HSE06 predicts that a sulfur–gallium defect pair (S_C–Ga_Si) in 4H-SiC [P6_3mc] (4H polytype, charge 0, spin 1/2, on the hexagonal site of C and the hexagonal site of Si, about C1 symmetry, nucleus: Si with 3 C at 1.83 to 1.84 Å and 1 S at 2.19 Å, with the most spin) (remark: may not be the lowest state of this charge; the cell is far too small for this state; sensitive to the k-mesh; the isotropic part lacks core polarization) has a ²⁹Si isotropic hyperfine coupling constant of -26.0 MHz and an anisotropic HF interaction constant b for ²⁹Si (defined by A∥ = a + 2b) of -13.5 MHz.